DFT results

compound; system; theory; remark; A_iso(¹⁷⁷Hf) [MHz]; ¹⁷⁷Hf dipolar HFC A_dip (A∥ = A_iso + 2A_dip) [MHz]
m-HfO2; nitrogen-nitrogen pair (N_i–N_i), charge -1, spin 1/2, about Ci symmetry, nucleus: Hf with 7 O at 2.04 to 2.28 Å and 1 N at 2.43 Å, 2.43 Å from the atom with the most spin, mean of 2 alike; HSE06; "hardly checked against measurements for such a metal; the orbital term is left out, and may be large; the isotropic part lacks core polarization"; 23.3; 2.82